Calculated properties

Task: estimate the RPBE//rev-vdW-DF2 result for Ru(CH2C(CH)CH2)(CO)3 adsorbed on Ru(0001) precovered with 12.6 O per nm² (cell cross-section 1.59 nm^2) (remark: the same calculation in rev-vdW-DF2 missed its lab check on clean surfaces; a ligand is bound by another atom than usual).
Answer: change in adsorbate binding energy from the clean surface (positive = weakened, negative = strengthened) 4.39 eV